DFT results

formula & case & theory & remark & result \\
\hline
polar orthorhombic Hf$_{0.5}$Zr$_{0.5}$O$_2$ (space group 29) with cation-site Sr at 3.12% and compensating O vacancies on 1.56% of the O sublattice & (001) film at +1% biaxial strain, one quasi-random Zr16Hf15SrO63 cell, uniform polarization reversal through the tetragonal structure & HSE06 on r2SCAN+rVV10 geometries & not checked against measurements & polarisation switching barrier 53.2 meV per formula unit \\
S on one N site 0.8 Å below the N-terminated ε-TaN(10$\bar{1}$1) surface & S relaxes off the site & rev-vdW-DF2 & - & signed vertical distance of S above the clean slab's top atoms 1.10 angstrom; shift of S from its lattice site 2.13 angstrom; nearest-neighbor S–Ta distance 2.39 angstrom; QTAIM charge of S -0.90 e; maximum displacement of the host atoms 0.20 angstrom \\
initially clean (0001) facet of α-phase Al$_2$O$_3$ with HF adsorbed to a surface density of 7.3 × 10¹⁴ molecules/cm² & 1.37 nm² cell & rev-vdW-DF2//r2SCAN+rVV10 & a rebuilt layer, which a real surface needn't reach & vacuum level offset between the modified and unmodified surfaces (modified minus unmodified), referenced to the bulk-like region of the slab 0.76 eV \\
the aqueous conversion of [Ge(C7H4O3)(OH)3]⁻ (trigonal bipyramidal, singlet, ligand bound by 1 carboxyl O and 1 phenolic O) to [Ge(C7H5O3)(OH)4]⁻ (trigonal bipyramidal, singlet, ligand bound by 1 carboxyl O, protonated at phenolic O) & balanced by liquid water; ligand, in any protonation state: salicylate & r2SCAN-D4/SMD//B3LYP-D4 with no outer waters & not checked against measurements & standard Gibbs energy difference (products − reactants) at 25 °C -4.8 kJ mol⁻¹ \\
Al vacancy near the interface of pseudomorphic Al$_{0.5}$Ga$_{0.5}$N on GaN(0001) & 1.6 Å into the Al0.5Ga0.5N from interface 1, the Ga face, (0001), of GaN against Al0.5Ga0.5N, at a site bonded to 4 N & HSE06 & one site in one model; a metastable level; a broken-symmetry spin state; this method missed its lab check & E(+1/0) − E$_V$, with E$_V$ of GaN 0.68 eV; E$_{CBM}$(GaN) − ε(+1/0) 2.53 eV; E(+1/0) − E$_V$, with E$_V$ of Al$_{0.5}$Ga$_{0.5}$N 1.00 eV; E$_{CBM}$(Al$_{0.5}$Ga$_{0.5}$N) − ε(+1/0) 3.14 eV \\
Si dangling bond back-bonded to two Si and one O near the HfSiO$_4$/Si(001) interface & 0.6 Å into the Si from interface 2, the lower (001) face of Si against HfSiO4, total charge 0, reaction: Si-Cl + H2O → Si-OH + HCl & r²SCAN & one path at one site in one model; more than one step, with one saddle converged; not checked against measurements & E(TS) w.r.t. isolated passivated site (q = 0) + gas-phase H$_2$O 0.63 eV \\
gas-phase dissociative electron attachment e⁻ + S(NEtMe)2 → S(NEtMe)⁻ + NEtMe & - & B2GP-PLYP-D3(BJ)//ωB97X-D3(BJ) & not checked against measurements & thermochemical threshold E$_{th}$(0 K) 0.81 eV \\
amorphous oxide of In and Zn in the atomic ratio 2:1 & Zn atom (neighbours O at 1.94, 2.02, 2.06 and 2.10 Å; nearest metal Zn at 2.93 Å; 4.0 Å from the defect) at an O vacancy holding one H (charge 0; as H on metal; the missing O was bonded to 2 In and 2 Zn; nearest metals Zn at 1.8 Å, Zn at 2.1 Å, In at 2.5 Å, In at 2.8 Å and In at 3.1 Å) & LAK on r2SCAN geometries & not checked against measurements; a learned potential made the glass; it may ionize in a larger cell; the isotropic part lacks core polarization; this form is never the stable one in HSE06 & Fermi contact term a$_{iso}$ for ⁶⁷Zn 21.1 MHz; smallest-magnitude ⁶⁷Zn A-tensor principal component 16.0 MHz; intermediate-magnitude ⁶⁷Zn A-tensor principal component 17.7 MHz; ⁶⁷Zn hyperfine tensor eigenvalue of greatest magnitude 29.5 MHz \\
luzonite Ga$_{0.75}$Al$_{0.25}$As & Re$_\text{Al}$, an ordered alloy, in the growth that favours it most, with chemical potentials relative to the elements of 0 eV for Re and -1.09 eV for Al & r2SCAN with HSE06 band edges & not checked against measurements & defect formation energy at the valence band maximum (q = +2) 1.88 eV; defect formation energy at the valence band maximum (q = +1) 1.95 eV; defect formation energy at the valence band maximum (q = 0) 2.34 eV; defect formation energy at the valence band maximum (q = -1) 3.97 eV; ΔH$_f$ (E$_F$ = E$_{VBM}$ + E$_g$/2) 2.34 eV \\
OH-terminated α-cristobalite SiO$_2$(101) with 4.9 single Si-OH groups per nm² & gain peak (mostly the O-H stretch of weakly hydrogen-bonded OH bonded to Si; the 3rd highest in wavenumber of 3 such) in the infrared difference spectrum (after less before, reacting groups only, field normal to the surface, 20 cm-1 line width) of the step O-H* + MoOCl4 → O-MoOCl3* + HCl, 1.6 nm² cell & r2SCAN+rVV10 & such values missed their lab check in r2SCAN+rVV10; the product may have lower forms & harmonic vibrational wavenumber ν̃ 3729 cm-1 \\
fcc Rh Σ3(112)[1$\bar{1}$0] symmetrical tilt grain boundary with Cr solute & substituting on the most compressed Rh site, one solute atom per 0.71 nm² & r²SCAN & this method missed its lab check & energy change on moving the solute from a substitutional site in bulk Rh to the segregation site 0.06 eV \\
ZnO (zinc(II) oxide) & C$_\text{O}$, net spin 0 μB at charge +6 and 1 μB at charge +5, in a metastable form at charge +6 & HISS & one charge is never the lowest (negative U); an unsure charge correction; one vibration describes it poorly; from an extrapolated curve; such barriers missed their lab check, and real ones can be far lower & activation barrier for capture of an electron at charge +6, Marcus model 0.04 eV; hole capture barrier from Marcus theory (initial charge state +5) 0.00 eV \\